Simulation summary

Mo7W (#10), applied [001]–[010] shear of +3.6% / EAM (force field) / E_strained − E_unstrained: 7.823 meV atom⁻¹ / shear stress: 4.443 GPa
PbSiCSn (#25) / PET-OMat-S (machine-learned potential) / enthalpy of formation: 0.4 eV/atom